First-principles data

optB88-vdW//rev-vdW-DF2 predicts that the reaction CH3OH* → CH2OH* + H* on Ru(0001) precovered with 2.9 CH2CHCH2 per nm² (1.02 nm² cell) (remark: the same calculation in rev-vdW-DF2 missed its lab check on clean surfaces' barriers; it binds differently on the clean surface) has a ΔE_TS relative to the clean surface (gas-phase reference for both) of 0.33 eV.

r2SCAN+rVV10//rev-vdW-DF2 predicts that the reaction CoCp(CO)2* → CoCp(CO)* + CO* on Co/Si-terminated CoSi(100) precovered with 6.4 Cl per nm² (1.56 nm² cell) (remark: the same calculation in rev-vdW-DF2 missed its lab check on clean surfaces' barriers; the barrier may be too high, as the path starts above the reactants' lowest state; the slab's lower magnetic state isn't used) has a ΔE_TS relative to the clean surface (gas-phase reference for both) of 1.54 eV.

RPBE//rev-vdW-DF2 predicts that the reaction ScCp2Cl* → ScCpCl* + (Cp)* on Al/Sc-terminated Al3Sc(111) precovered with 3.4 CH3CH(CH2)CH3 per nm² (lateral cell area: 2.03 nm²) (remark: DFT didn't follow the whole path; it binds differently on the clean surface; the clean surface's value is doubtful) has a ΔE_TS relative to the clean surface (gas-phase reference for both) of 5.30 eV.

r2SCAN+rVV10//rev-vdW-DF2 predicts that the reaction HCOOH* → HCOO* + H* on Rh(211) precovered with 1.7 hfac per nm² (1.78 nm² cell, hfac: hexafluoroacetylacetonate) (remark: the same calculation in rev-vdW-DF2 missed its lab check on clean surfaces' barriers; the layer has a lower arrangement that the search missed; the search may have missed a lower arrangement of the layer; the slab's lower magnetic state isn't used; the clean surface's cell may differ in width) has a ΔE_TS relative to the clean surface (gas-phase reference for both) of 0.03 eV.

r2SCAN+rVV10//rev-vdW-DF2 gives the reaction Mo((CH3)3CN)2Cl2* → Mo((CH3)3CN)2Cl* + Cl* on Mo(110) precovered with 2.3 (CH3)3CN per nm² (1.75 nm² cell) (remark: the same calculation in rev-vdW-DF2 missed its lab check on clean surfaces' barriers; the saddle has no imaginary mode on a rigid slab; the clean surface's value is doubtful) a ΔE_TS relative to the clean surface (gas-phase reference for both) of 2.15 eV.

optB88-vdW//rev-vdW-DF2 predicts that SiH₂Cl₂* → SiH₂Cl* + Cl* on the Si-terminated CoSi₂(111) surface with 1.3 iPr-amd/nm² preadsorbed (1.49 nm² cell, iPr-amd: N,N'-diisopropylacetamidinate) (remark: the same calculation in rev-vdW-DF2 missed its lab check on clean surfaces' barriers; the clean surface was searched harder than the layer; the clean surface's cell may differ in width) has a ΔE_TS relative to the clean surface (gas-phase reference for both) of 0.04 eV.

r2SCAN+rVV10//rev-vdW-DF2 predicts that the reaction Al(CH3)3* → Al(CH3)2* + CH3* on Al-terminated RuAl(100) precovered with 3.1 (Cp) per nm² (1.61 nm² cell) (remark: the same calculation in rev-vdW-DF2 missed its lab check on clean surfaces' barriers; the barrier may be far too high, as the path may not begin at the reactant's lowest pose; it binds differently on the clean surface; the clean surface's cell may differ in width) has a ΔE_TS relative to the clean surface (gas-phase reference for both) of 1.58 eV.

RPBE//rev-vdW-DF2 predicts that the reaction H2* → 2 H* on Ru/Si-terminated CsCl-type RuSi(110) precovered with 14.4 Si per nm² (lateral cell area: 0.97 nm²) (remark: it binds differently on the clean surface) has a ΔE_TS relative to the clean surface (gas-phase reference for both) of 1.06 eV.

RPBE//rev-vdW-DF2 gives the reaction AlI3* → AlI2* + I* on Al-terminated Al3Ti(110) precovered with 10.0 Cl per nm² (1.4 nm² cell) (remark: the layer has a lower arrangement that the search missed; the surface itself rearranges; may include a further rebuilding of the surface; it binds differently on the clean surface) a ΔE_TS relative to the clean surface (gas-phase reference for both) of 2.96 eV.

rev-vdW-DF2 gives the reaction Ti(N(CH3)2)2Cl2* → Ti(N(CH3)2)2Cl* + Cl* on Al-terminated γ-TiAl(110) precovered with 7.3 Cl per nm² (1.37 nm² cell) (remark: this method missed its lab check on clean surfaces' barriers; the layer has a lower arrangement that the search missed; the saddle has no imaginary mode on a rigid slab; the surface itself rearranges; counts from the reactant's rearranged layer; the top may be too high, as its layer is in a higher form than the reactant's; the search may have missed a lower arrangement of the layer; may include a further rebuilding of the surface; the layer is metastable; it binds differently on the clean surface) a ΔE_TS relative to the clean surface (gas-phase reference for both) of 1.45 eV.

optB88-vdW//rev-vdW-DF2 gives the elementary step Al(CH₃)₂Cl* → Al(CH₃)₂* + Cl* over Al/Co-terminated CoAl(110) with 14.3 Al adatoms per nm² (lateral cell area: 0.91 nm²) (remark: the same calculation in rev-vdW-DF2 missed its lab check on clean surfaces' barriers; the clean surface's value is doubtful; further bonds break past the saddle) a ΔE_TS relative to the clean surface (gas-phase reference for both) of 0.09 eV.

optB88-vdW//rev-vdW-DF2 predicts that the reaction Ir(MeCp)(chd)* → Ir(MeCp)* + chd* on Ir(111) precovered with 5.6 NH per nm² (1.61 nm² cell, chd: 1,3-cyclohexadiene) (remark: the same calculation in rev-vdW-DF2 missed its lab check on clean surfaces' barriers; the layer has a lower arrangement that the search missed; the search may have missed a lower arrangement of the layer; a lower path, on which other bonds change too, may exist; the clean surface's value is doubtful; DFT didn't follow the whole path; it binds differently on the clean surface) has a ΔE_TS relative to the clean surface (gas-phase reference for both) of 0.43 eV.

r2SCAN+rVV10//rev-vdW-DF2 gives the reaction H2* → 2 H* on Al-terminated Al3Ta(110) precovered with 8.6 CH3 per nm² (lateral cell area: 1.4 nm²) (remark: the same calculation in rev-vdW-DF2 missed its lab check on clean surfaces' barriers; the layer has a lower arrangement that the search missed; the saddle is mainly another motion than the bond's breaking; it binds differently on the clean surface) a ΔE_TS relative to the clean surface (gas-phase reference for both) of -0.30 eV.

optB88-vdW//rev-vdW-DF2 gives the reaction Ni(tmeda)Cl2* → Ni(tmeda)Cl* + Cl* on Al/Ni-terminated NiAl(110) precovered with 7.3 CH3 per nm² (1.64 nm² cell, tmeda: tetramethylethylenediamine) (remark: the same calculation in rev-vdW-DF2 missed its lab check on clean surfaces' barriers; only an estimate, as no saddle converged; it binds differently on the clean surface) a ΔE_TS relative to the clean surface (gas-phase reference for both) of 0.89 eV.

r2SCAN+rVV10//rev-vdW-DF2 predicts that the reaction SiH3N(CH3)2* → N(CH3)2* + SiH3* on Si-terminated MnP-type RhSi(011) (axes b < a < c) precovered with 3.8 N(CH3)2 per nm² (lateral cell area: 1.58 nm²) (remark: the same calculation in rev-vdW-DF2 missed its lab check on clean surfaces' barriers; the layer rearranges into a higher form than its reference, and a lower one may exist; only an estimate, as no saddle converged; it binds differently on the clean surface) has a ΔE_TS relative to the clean surface (gas-phase reference for both) of 0.88 eV.

optB88-vdW//rev-vdW-DF2 predicts that dissociation of adsorbed SiH₃N(CH₃)₂ into SiH₂N(CH₃)₂* and H* on Si-terminated WSi₂(112) (tetragonal phase) bearing 4.0 N(CH₃)₂ per nm² (lateral cell area: 1.24 nm²) (remark: the same calculation in rev-vdW-DF2 missed its lab check on clean surfaces' barriers; it binds differently on the clean surface) has a ΔE_TS relative to the clean surface (gas-phase reference for both) of 1.75 eV.